hexagonal Y$_3$Sc$_2$Pt$_3$ (P6$_3$/mcm) by r2SCAN -> V/N 22.0 A^3/atom
orthorhombic YCoAl (Pnma) by r2SCAN -> incompressibility 77 GPa
tetragonal InSn$_3$ (P-4m2) by r2SCAN+rVV10 -> V/N 27.4 A^3/atom
cubic Re$_3$As$_7$ (Im-3m), (211)-oriented surface by r2SCAN+rVV10 -> workfunction 4.90 eV